Simulation summary

Crystal & Symmetry & System & Theory & Remark & Result \\
\hline
aluminum nitride & - & Na_Al, ground-state structure at each charge state q & HSE & not checked against measurements & P_min (q = -1, EF at VBM), lowest principal value of the elastic dipole tensor Pij (P > 0 for expansion) 6.1 eV; intermediate principal double-force moment of the defect (elastic dipole, positive = expansive), charge -1, Fermi level at the top of the valence band 16.3 eV; most positive principal value of the elastic dipole tensor for charge state -1, Fermi level pinned at the VBM (positive for an expansive defect) 18.3 eV \\
anatase (titanium dioxide) & - & Fe_Ti, ground-state structure at each charge state q & HSE & the supercell may bias an open shell's anisotropy; not checked against measurements & P_min (q = -1, EF at VBM), lowest principal value of the elastic dipole tensor Pij (P > 0 for expansion) 1.3 eV; intermediate principal double-force moment of the defect (elastic dipole, positive = expansive), charge -1, Fermi level at the top of the valence band 4.0 eV; most positive principal value of the elastic dipole tensor for charge state -1, Fermi level pinned at the VBM (positive for an expansive defect) 4.0 eV \\
corundum (alumina) & - & N_O-F_O associate, ground-state structure at each charge state q & HSE & the pair may not be bound; not checked against measurements & P_min (q = +2, EF at VBM), lowest principal value of the elastic dipole tensor Pij (P > 0 for expansion) 3.3 eV; intermediate principal double-force moment of the defect (elastic dipole, positive = expansive), charge +2, Fermi level at the top of the valence band 5.4 eV; most positive principal value of the elastic dipole tensor for charge state +2, Fermi level pinned at the VBM (positive for an expansive defect) 20.6 eV \\
monoclinic zirconia & - & v_Zr, ground-state structure at each charge state q & r²SCAN & not checked against measurements & P_min (q = -4, EF at VBM), lowest principal value of the elastic dipole tensor Pij (P > 0 for expansion) 2.1 eV; intermediate principal double-force moment of the defect (elastic dipole, positive = expansive), charge -4, Fermi level at the top of the valence band 8.1 eV; most positive principal value of the elastic dipole tensor for charge state -4, Fermi level pinned at the VBM (positive for an expansive defect) 21.2 eV \\
B20 cobalt monosilicide & P213, #198 & Re_Co & GGA-PBEsol & not checked against measurements & algebraically smallest eigenvalue of Pij, the elastic dipole tensor (positive if the crystal expands) 12.1 eV; P2, elastic dipole tensor eigenvalue with P1 ≤ P2 ≤ P3 (positive for expansion) 12.7 eV; elastic dipole tensor, max. principal value (> 0 for expansion) 12.7 eV \\
m-hafnium oxide & - & Mn_i, at the energy minimum of the migration path & GGA-PBEsol & a rival form or path lies close; the supercell may bias an open shell's anisotropy; not checked against measurements & P_min (q = +3, EF at VBM), lowest principal value of the elastic dipole tensor Pij (P > 0 for expansion) 0.4 eV; intermediate principal double-force moment of the defect (elastic dipole, positive = expansive), charge +3, Fermi level at the top of the valence band 9.9 eV; most positive principal value of the elastic dipole tensor for charge state +3, Fermi level pinned at the VBM (positive for an expansive defect) 18.0 eV \\
Al & Fm-3m & Ru on Al's site next to a vacancy of Al, in the lowest form on its migration path & GGA-PBEsol & a rival form or path lies close; this method missed its lab check & algebraically smallest eigenvalue of Pij, the elastic dipole tensor (positive if the crystal expands) -8.2 eV; P2, elastic dipole tensor eigenvalue with P1 ≤ P2 ≤ P3 (positive for expansion) -8.2 eV; elastic dipole tensor, max. principal value (> 0 for expansion) -7.0 eV \\
hcp Co & P63/mmc & Rh on Co's site & RPBE & this method missed its lab check & algebraically smallest eigenvalue of Pij, the elastic dipole tensor (positive if the crystal expands) 5.0 eV; P2, elastic dipole tensor eigenvalue with P1 ≤ P2 ≤ P3 (positive for expansion) 5.7 eV; elastic dipole tensor, max. principal value (> 0 for expansion) 5.7 eV \\
θ-tantalum nitride & - & Pt_Ta & GGA-PBEsol & not checked against measurements & algebraically smallest eigenvalue of Pij, the elastic dipole tensor (positive if the crystal expands) 0.6 eV; P2, elastic dipole tensor eigenvalue with P1 ≤ P2 ≤ P3 (positive for expansion) 5.8 eV; elastic dipole tensor, max. principal value (> 0 for expansion) 5.8 eV \\
gallium nitride & - & Cl_i, at the energy minimum of the migration path & HSE & a rival form or path lies close; not checked against measurements & P_min (q = -1, EF at VBM), lowest principal value of the elastic dipole tensor Pij (P > 0 for expansion) 17.1 eV; intermediate principal double-force moment of the defect (elastic dipole, positive = expansive), charge -1, Fermi level at the top of the valence band 17.1 eV; most positive principal value of the elastic dipole tensor for charge state -1, Fermi level pinned at the VBM (positive for an expansive defect) 45.2 eV \\
4H-silicon carbide & - & Ru_i, at the energy minimum of the migration path & GGA-PBEsol & a rival form or path lies close; not checked against measurements & P_min (q = +2, EF at VBM), lowest principal value of the elastic dipole tensor Pij (P > 0 for expansion) 4.8 eV; intermediate principal double-force moment of the defect (elastic dipole, positive = expansive), charge +2, Fermi level at the top of the valence band 21.1 eV; most positive principal value of the elastic dipole tensor for charge state +2, Fermi level pinned at the VBM (positive for an expansive defect) 21.1 eV \\
silicon & - & Y_Si, ground-state structure at each charge state q & HSE & - & lowest eigenvalue of the elastic dipole tensor in charge state 0 (positive for lattice expansion) 4.8 eV; second-largest principal component of the elastic dipole tensor for charge state 0 (positive if the defect expands the lattice) 6.1 eV; elastic dipole tensor, max. principal value (q = 0, > 0 for expansion) 10.1 eV \\
zircon-type ZrSiO4 & - & H_i, ground-state structure at each charge state q & r²SCAN & not checked against measurements & P_min (q = -1, EF at VBM), lowest principal value of the elastic dipole tensor Pij (P > 0 for expansion) -2.7 eV; intermediate principal double-force moment of the defect (elastic dipole, positive = expansive), charge -1, Fermi level at the top of the valence band 4.2 eV; most positive principal value of the elastic dipole tensor for charge state -1, Fermi level pinned at the VBM (positive for an expansive defect) 13.5 eV \\
C54 TiSi2 & Fddd & Ni on Ti's site & GGA-PBEsol & not checked against measurements & algebraically smallest eigenvalue of Pij, the elastic dipole tensor (positive if the crystal expands) -7.0 eV; P2, elastic dipole tensor eigenvalue with P1 ≤ P2 ≤ P3 (positive for expansion) -4.1 eV; elastic dipole tensor, max. principal value (> 0 for expansion) -3.3 eV \\
gallium arsenide & - & v_As-C_As associate, ground-state structure at each charge state q & HSE & - & P_min (q = +2, EF at VBM), lowest principal value of the elastic dipole tensor Pij (P > 0 for expansion) -4.1 eV; intermediate principal double-force moment of the defect (elastic dipole, positive = expansive), charge +2, Fermi level at the top of the valence band -3.4 eV; most positive principal value of the elastic dipole tensor for charge state +2, Fermi level pinned at the VBM (positive for an expansive defect) 0.4 eV \\
β-Si3N4 & P63/m & interstitial Cr, in the lowest form on its migration path & HSE & the supercell may bias an open shell's anisotropy; not checked against measurements & P_min (q = +1, EF at VBM), lowest principal value of the elastic dipole tensor Pij (P > 0 for expansion) 1.8 eV; intermediate principal double-force moment of the defect (elastic dipole, positive = expansive), charge +1, Fermi level at the top of the valence band 6.6 eV; most positive principal value of the elastic dipole tensor for charge state +1, Fermi level pinned at the VBM (positive for an expansive defect) 6.6 eV \\
cubic Y2O3 & Ia-3 & Si on Y's site next to interstitial H, in its lowest form at each charge & r²SCAN & not checked against measurements & lowest eigenvalue of the elastic dipole tensor in charge state 0 (positive for lattice expansion) -1.2 eV; second-largest principal component of the elastic dipole tensor for charge state 0 (positive if the defect expands the lattice) -1.2 eV; elastic dipole tensor, max. principal value (q = 0, > 0 for expansion) 5.1 eV \\
bixbyite In2O3 & Ia-3 & Rh on In's site, in its lowest form at each charge & r²SCAN & the supercell may bias an open shell's anisotropy; not checked against measurements & P_min (q = +2, EF at VBM), lowest principal value of the elastic dipole tensor Pij (P > 0 for expansion) -6.3 eV; intermediate principal double-force moment of the defect (elastic dipole, positive = expansive), charge +2, Fermi level at the top of the valence band -4.4 eV; most positive principal value of the elastic dipole tensor for charge state +2, Fermi level pinned at the VBM (positive for an expansive defect) -2.1 eV \\
MnP-type NiSi & Pnma & interstitial B, in the lowest form on its migration path & GGA-PBEsol & a rival form or path lies close; not checked against measurements & algebraically smallest eigenvalue of Pij, the elastic dipole tensor (positive if the crystal expands) 4.1 eV; P2, elastic dipole tensor eigenvalue with P1 ≤ P2 ≤ P3 (positive for expansion) 7.8 eV; elastic dipole tensor, max. principal value (> 0 for expansion) 8.8 eV \\
MgO & Fm-3m & interstitial Cl, in the lowest form on its migration path & HSE & not checked against measurements & P_min (q = +1, EF at VBM), lowest principal value of the elastic dipole tensor Pij (P > 0 for expansion) 23.4 eV; intermediate principal double-force moment of the defect (elastic dipole, positive = expansive), charge +1, Fermi level at the top of the valence band 25.4 eV; most positive principal value of the elastic dipole tensor for charge state +1, Fermi level pinned at the VBM (positive for an expansive defect) 36.7 eV \\
zinc-blende ZnS & F-43m, #216 & H_i-H_i associate, ground-state structure at each charge state q & r²SCAN & not checked against measurements & lowest eigenvalue of the elastic dipole tensor in charge state 0 (positive for lattice expansion) 3.0 eV; second-largest principal component of the elastic dipole tensor for charge state 0 (positive if the defect expands the lattice) 3.6 eV; elastic dipole tensor, max. principal value (q = 0, > 0 for expansion) 3.6 eV \\
IGZO & P2/m, #10 & Au_Ga, cation-ordered supercell, global-minimum configuration found per charge state & HSE & not checked against measurements & lowest eigenvalue of the elastic dipole tensor in charge state 0 (positive for lattice expansion) 6.0 eV; second-largest principal component of the elastic dipole tensor for charge state 0 (positive if the defect expands the lattice) 8.5 eV; elastic dipole tensor, max. principal value (q = 0, > 0 for expansion) 15.6 eV \\
HZO & Pc, #7 & S_O, ordered alloy, lowest-energy configuration for each charge state & HSE & not checked against measurements & P_min (q = +2, EF at VBM), lowest principal value of the elastic dipole tensor Pij (P > 0 for expansion) 7.8 eV; intermediate principal double-force moment of the defect (elastic dipole, positive = expansive), charge +2, Fermi level at the top of the valence band 23.5 eV; most positive principal value of the elastic dipole tensor for charge state +2, Fermi level pinned at the VBM (positive for an expansive defect) 25.5 eV \\
zinc selenide & - & H_i, ground-state structure at each charge state q & DD-r2SCAN & not checked against measurements & P_min (q = -1, EF at VBM), lowest principal value of the elastic dipole tensor Pij (P > 0 for expansion) 0.2 eV; intermediate principal double-force moment of the defect (elastic dipole, positive = expansive), charge -1, Fermi level at the top of the valence band 2.0 eV; most positive principal value of the elastic dipole tensor for charge state -1, Fermi level pinned at the VBM (positive for an expansive defect) 2.8 eV \\